First-principles data

Al₈MoNiTaTi [P3m1] was studied in HSE06 (remark: doubtful: it includes the strain energy of another functional's geometry), where its ΔH_mix relative to Ta₂MoAl₈Ni (P3m1) and Ti₂MoAl₈Ni (P3m1) equals -11.64 meV per atom.